Simulation summary

Within r2SCAN+U, Ni2MgF6 (space group P4_2/mnm) is found to have an incompressibility of 118 GPa.